crystal, symmetry, case, functional, remark, surface energy [J/m2]
tetragonal LaPdNiGe2(100), P4/nmm, thickness t = 6.3 Å, r2SCAN meta-GGA, -, 1.3
tetragonal GdNbO4(001), -, thickness t = 5.5 Å, r2SCAN meta-GGA, doubtful: it includes the strain energy of another functional's geometry, 0.9